DFT results

*CH2CCHC(CH2)O + *O → *CH2C(O)CHCCH + *OH on Mo(110) by harmonic transition-state theory on optB88-vdW//rev-vdW-DF2 (remark: the same calculation in rev-vdW-DF2 missed its lab check on barriers; a lower minimum lies just before the saddle) -> log10 of the forward rate constant in s⁻¹ (200 °C, per site at unit coverages) 0.5, log10 of the forward rate constant in s⁻¹ (300 °C, per site at unit coverages) 2.7, log10 of the forward rate constant in s⁻¹ (400 °C, per site at unit coverages) 4.3
a shorted capacitor of tetragonal (P4mm) BaTiO3 (001) between Fe(001) electrodes, 17 cation planes thick, ending in BaO, bcc Fe strained to fit the film, abrupt single-domain model by r²SCAN+rVV10 (remark: not checked against measurements; sensitive to the k-mesh; carriers spilled into the film in r2SCAN+rVV10, so barriers and fields reflect a pinned band edge, not the interface) -> electric displacement field in the film's middle 24.6 μC/cm²
Zr-site Al in amorphous Zr61Ni39, sample mean, one value per site by PBEsol on r²SCAN geometries (remark: the same calculation in r2SCAN missed its lab check; a learned potential made the glass; only 1 site gave a value; sites were chosen for an easy hop of the host's atom) -> activation energy of the vacancy hop relative to Zr's own (barrier difference less binding) 0.63 eV
amorphous SiO2 with a surface OH concentration of 4.1 × 10¹⁴ cm⁻², etch step (*O)2Si(OH)2 + H2O(g) → (*O)Si(OH)3 + *OH (H2O breaking the Si-O back bond; once the site has reacted with 1 H2O), reacting Si initially has O nearest neighbors at 1.61, 1.63, 1.63 and 1.63 Å and loses its bond to the one at 1.63 Å, 1.45 nm² cell by r²SCAN+rVV10 (remark: one patch of a glass that a learned potential made; one site of one small amorphous model; the surface is metastable, as it has a lower form) -> length of the new Si-O bond in the product 1.64 Å, length of the new O-H bond in the product 0.97 Å
amorphous In-Zn oxide (In:Zn = 1:3), In atom (bonded to 5 O at 2.00 to 2.25 Å), defect-free, quenched sample 2 by r²SCAN with semicore states (remark: such values missed their lab check, which had only other elements; a learned potential made the glass) -> quadrupole coupling C_Q of ¹¹⁵In -331 MHz
gallium(III) nitride, v_N–H_i center, charge +1, spin 1/2, about Cs symmetry, nucleus: H with 2 Ga at 1.79 Å, part of the defect, 2.5 Å from the atom with the most spin by HSE06 (remark: this charge is never the stable one) -> isotropic ¹H hyperfine coupling a 117 MHz, axial ¹H hyperfine coupling b (A∥ = a + 2b) 6.56 MHz, net spin on the atom (in its Voronoi cell) 0.160 electrons, net s spin on the atom (in its PAW sphere) 0.030 electrons, net p spin on the atom (in its PAW sphere) 0.003 electrons
pseudomorphic Al0.25Ga0.75N on GaN(0001), Ga atom (bonded to 4 N at 1.95 to 1.97 Å; 3.4 Å from the defect's centre; 6.1 Å into the Al0.25Ga0.75N from the interface at the N face (000-1) of GaN) at interstitial H (charge +1; 4.9 Å into the Al0.25Ga0.75N from the interface at the N face (000-1) of GaN) in a stack by HSE06 ΔSCF (remark: atoms' shifts narrowly missed their lab check; one small model of the interface; the alloy is an ordered stand-in; includes this model's interface dipole) -> core-level Ga 2p binding-energy shift (relative to the mean line inside the GaN without the defect) 0.47 eV
beta-trisilicon tetranitride, Si_i, M_tot = 1 μ_B at q = +3, M_tot = 0 μ_B at q = +2, metastable state at q = +2 by HISS + one-dimensional multiphonon theory with HSE06 coupling (remark: the repulsion is overstated; such values missed their lab check badly, and real capture can be far faster) -> direct multiphonon capture cross-section at 300 K (hole capture at charge +2) 4.3e-24 cm²